Ru [P63/mmc], cleavage through a sheet of Co on Ru sites in the (0001) plane, 3.95 Co per nm² or 1 per 4 primitive cells of the plane, neutral cell, cut between atomic planes 2.13 Å apart / r²SCAN / traction (at a rigid opening of 2.2 Å): 7.14 GPa